Simulation summary

DFT-PBEsol run on HfN4Nb3 in R-3m, #166 finished: formation energy = -1.40 eV atom⁻¹
MACE-MPA-0 (machine-learned potential) run on In2Al3As3Sb2 in R3m finished: formation energy = -0.25 eV atom⁻¹
DFT (LDA) run on B3Cd4O10Sb in Cm, #8 (remark: doubtful: it includes the strain energy of another functional's geometry) finished: formation energy = -1.80 eV atom⁻¹
DFT-r2SCAN run on K3NbO8 in I-42m, #121 finished: formation energy = -1.54 eV atom⁻¹
MACE-MPA-0 (machine-learned potential) run on LuYAl2O6 in R32 finished: formation energy = -3.45 eV atom⁻¹
DFT-PBEsol run on AsNiRh in P4/nmm, #129 finished: formation energy = -0.44 eV atom⁻¹
PET-OMat-S+D3(BJ) (machine-learned potential) run on AlN2Y in P3m1, #156 finished: formation energy = -1.37 eV atom⁻¹
DFT-PBE run on G-phase Al16Ni7Sc6 finished: formation energy = -0.61 eV atom⁻¹
PBE+U run on Li4CrF7 in F-43m finished: formation energy = -3.17 eV atom⁻¹
DFT-PBEsol run on Ge5Si in P2_1, #4 finished: formation energy = 0.12 eV atom⁻¹
PBE+U run on Gd5In11Ni6 in Cmmm, #65 finished: formation energy = -0.40 eV atom⁻¹
DFT-PBE run on AlGa2NSb2 in I-4m2, #119 finished: formation energy = 0.15 eV atom⁻¹
DFT-r2SCAN run on ZrPtSi in Pnma finished: formation energy = -1.24 eV atom⁻¹
DFT-PBEsol run on MoO4Sn in Cmmm, #65 (remark: doubtful: it includes the strain energy of another functional's geometry) finished: formation energy = -1.72 eV atom⁻¹
revPBE run on BaCaO6Zr2 in Cmmm, #65 (remark: doubtful: it includes the strain energy of another functional's geometry) finished: formation energy = -3.07 eV atom⁻¹
DFT-r2SCAN run on HfN2Zr in P4/nmm, #129 finished: formation energy = -1.91 eV atom⁻¹
RPBE run on GeNi4O8Ti in F-43m, #216 (remark: not the ground state; doubtful: it includes the strain energy of another functional's geometry) finished: formation energy = -1.28 eV atom⁻¹
PET-OMat-S (machine-learned potential) run on CoPd in R-3m, #166 finished: formation energy = 0.10 eV atom⁻¹
DFT-PBE run on O6Pb2TiZr in P4mm, #99 finished: formation energy = -2.42 eV atom⁻¹
PET-OMAD-S (machine-learned potential) run on AlInN6Sc4 in C2, #5 finished: formation energy = -1.53 eV atom⁻¹
PBE+U run on AgLiO6V2 in C2/c, #15 finished: formation energy = -2.10 eV atom⁻¹
DFT-r2SCAN run on HfO6Pb2Ti in R3m, #160 (remark: doubtful: it includes the strain energy of another functional's geometry) finished: formation energy = -2.73 eV atom⁻¹
DFT-PBEsol run on Ge3Si7 in I-4m2 finished: formation energy = 0.01 eV atom⁻¹
DFT-PBE run on Nb3Co2NiSi3 in P3m1 finished: formation energy = -0.34 eV atom⁻¹
DFT-PBEsol run on HfO8Si3 in R3m, #160 finished: formation energy = -2.82 eV atom⁻¹
DFT-PBE run on CrK7Sb4 in Pmn2_1, #31 finished: formation energy = -0.27 eV atom⁻¹
DFT-PBEsol run on NbRe3S4Te4 in R3m, #160 finished: formation energy = -0.53 eV atom⁻¹
DFT-PBE run on AgCo in P-6m2, #187 finished: formation energy = 0.49 eV atom⁻¹
rSCAN run on fluorite-type Al2Au finished: formation energy = -0.48 eV atom⁻¹; vs measured: formation enthalpy -30.2 kcal/mol (298 K)
PET-OMat-S (machine-learned potential) run on GeSb2Se2Te2 in I-4m2 finished: formation energy = -0.07 eV atom⁻¹
PET-OMat-S (machine-learned potential) run on NbSi4Zr3 in Pmmm, #47 finished: formation energy = -0.50 eV atom⁻¹
DFT (LDA) run on 4H-CSi (remark: doubtful: it includes the strain energy of another functional's geometry) finished: formation energy = -0.25 eV atom⁻¹; vs measured: formation enthalpy -66.6 kJ/mol (4H)